Compound & Case & Functional & Remark & Result \\
\hline
a-Ta$_3$N$_5$ & reaction Ta-N + HF → Ta-F + H-N of one molecule with one Ta-N bond, at one 1.91 Å bond picked for a low product, with the attacked Ta bonded to 4 N, and the leaving N to 3 Ta at angles of 109° and 133° to the bond, in the product & r2SCAN+rVV10 & a learned potential made the glass; other bonds change too; the molecule splits at another bond first; the attacked bond doesn't fully break & distance from the attacked Ta to the leaving N 1.97 Å; distance from the attacked Ta to the molecule's F 2.19 Å; distance from the molecule's F to the transferred H 2.95 Å; distance from the leaving N to the transferred H 1.06 Å \\
interstitial H atom in the vicinity of the a-HfO$_2$/a-InGaZnO$_4$ interface & d = 1.0 Å from interface 2 into a-InGaZnO$_4$, bonding: 1 O (q = +1), 1 Hf + 1 In (q = -1) & HSE06 & one site in one model & net spin moment (charge state -1) 0.00 μB; length of the H atom's shortest bond, to In (charge state -1) 1.794 Å; intrinsic atomic orbital (IAO) charge of the H atom (charge state -1) -0.23 e \\
amorphous InGaZnO$_4$ surface with an OH density of 6.9 nm⁻² & reaction O-H* + Ru(EtCp)2 → O-Ru(EtCp)* + EtCpH (Ru(EtCp)2 = bis(ethylcyclopentadienyl)ruthenium) at a full inhibitor layer of butanethiol (bound by BuSH + OH* → C4H9S* + H2O; 5.2 per nm²), 1.16 nm² periodic slab, gas held at 10 Pa & transition-state theory on rev-vdW-DF2//r2SCAN+rVV10 & not checked against measurements; from a constrained structure, not a true saddle; one patch of a glass that a learned potential made; the slab has a lower form; with estimated vibrations & log10 of the rate constant of the reaction from the adsorbed state in s⁻¹ (250 °C) -44.1 \\
AlH(NiPr$_2$) + H⁺ + 2e⁻ channel in the electron ionization of gas-phase AlH$_2$(NiPr$_2$) & - & ωB97M-V//ωB97X-D3(BJ) & not checked against measurements & thermochemical threshold energy at 0 K 17.18 eV \\
the gas-phase dissociative ionization e⁻ + Al(OAc)2 → Al(OAc)⁺ + OAc + 2 e⁻ & - & r2SCAN-D4//ωB97X-D3(BJ) & not checked against measurements & thermochemical threshold energy at 0 K 11.51 eV \\
B-substituted GaN in the layered hexagonal phase, kept flat, with B at 12.5% cation-site occupancy & fully relaxed, single Ga$_{42}$B$_6$N$_{48}$ SQS & r2SCAN+rVV10 & - & volume per cation site 21.94 Å³; c/a ratio 1.600 \\
4H-SiC & $\mathrm{Rh_{Si}}$ defect, hexagonal Si site, spin moment 1 μB in charge state 0 and 2 μB in charge state -1 & HISS & - & mass-weighted displacement ΔQ between the charge states (0/-1) 0.75 amu^½ Å; largest displacement of an atom between the charge states (0/-1) 0.09 Å \\
Sc-substituted AlN in the layered hexagonal phase, kept flat, with Sc at 41.7% cation-site occupancy & wz (0001) in-plane lattice, ε$_∥$ = -1%, 1 SQS, Al$_{28}$Sc$_{20}$N$_{48}$ & LDA & not checked against measurements & energy relative to the wurtzite film 160.0 meV per formula unit \\